First-principles data

[r2SCAN] Heusler Rh2MnGe (Fm-3m), (221) surface plane: surface energy per unit area = 1.78 J/m2
[r2SCAN] Aurivillius-phase SrBi4Ti4O15 (Cmc21): net spin moment = 0.00 μB/atom
[r2SCAN] V7Ga (F4132) (remark: the magnetic order is undecided): largest atomic magnetic moment = 0.21 μ_B, saturation magnetization = 0.15 T, absolute value of the spin polarization at EF = 24 %, E(lowest non-FM order) − E(FM) = -1.6 meV per magnetic atom
[r2SCAN] HfTi2O6 (C2/m): calculated Eg = 3.46 eV
[r2SCAN] HfRhGa2 (I4mm): average volume per atom = 16.2 Å³ per atom
[r2SCAN] Tl5CeS4 (C2/m): average volume per atom = 30.6 Å³ per atom
[r2SCAN] Hf2VFeAl2 (Cmcm), (001) surface plane, slab: large: meta-GGA (r2SCAN) adsorption energy for *H = -1.11 eV, meta-GGA (r2SCAN) adsorption energy for *S = -3.77 eV, r²SCAN adsorption energy difference ΔE_H* − ΔE_S* = 2.67 eV
[r2SCAN] PdSbO4 (Cmmm): average volume per atom = 11.6 Å³ per atom
[r2SCAN] Zr3TiZn4 (P4/mmm), (103) surface plane: surface energy per unit area = 1.94 J/m2
[r2SCAN] rock-salt HfN, single tantalum impurity atom: enthalpy of solution of Ta = 0.56 eV, enthalpy of dissolution per Ta atom at saturation = 0.81 eV, lattice volume change per dissolved tantalum atom = -2.0 Å³
[r²SCAN+U] Zn2MnPd2O8 (C2/m): largest atomic magnetic moment = 2.66 μ_B, saturation magnetization = 0.00 T, E(lowest non-FM order) − E(FM) = -1 meV per magnetic atom
[r²SCAN+rVV10] Zn4TeS3 (P-43m): modulus of rigidity = 32 GPa, E = 83 GPa
[the study of a defect (r²SCAN, against HSE06's band edges)] Ba3Lu2O6 (I4/mmm), interstitial Li (Li(i)): mid-gap defect formation energy in the most favourable chemical-potential limit = -0.69 eV, lithium interstitial defect formation energy relative to the pure element, with the Fermi level at midgap = -1.04 eV
[r²SCAN+rVV10] Ra3Sn2S7 (P21/c): average volume per atom = 30.4 Å³ per atom
[r2SCAN] Mn3Fe9Rh (P1), (01-2) surface: surface energy per unit area = 2.42 J/m2
[r2SCAN] ScTaN2 (P63/mmc): average volume per atom = 10.7 Å³ per atom
[HSE06] MgAsSe3 (C2/m): calculated direct band gap = 2.30 eV
[r2SCAN] HfReSi (P-62m): average volume per atom = 15.6 Å³ per atom
[HSE06] Cd2SeS (P3m1): calculated direct band gap = 1.72 eV
[spin-polarised G0W0@r²SCAN] inverse trirutile Cr2TeO6, start: r²SCAN: energy of the lowest unoccupied d state above the CBM (G0W0 from r2SCAN) = 0.16 eV
[DD-RSH-CAM with spin-orbit coupling] MgCdO2 (P3m1): calculated DD-RSH-CAM direct–fundamental gap difference Eg,dir − Eg = 0.00 eV
[r²SCAN+rVV10] beta-Ga2Se3 (Cc), (010) surface plane, atoms: as cut: semi-local DFT ionization potential (IP) = 5.49 eV, electron affinity (semilocal DFT) = 4.05 eV
[r2SCAN] PbMg8Cd15S24 (P1), (010) surface plane: surface energy per unit area = 0.38 J/m2
[r2SCAN] LaCoAl4 (Pmma): bulk elastic modulus = 90 GPa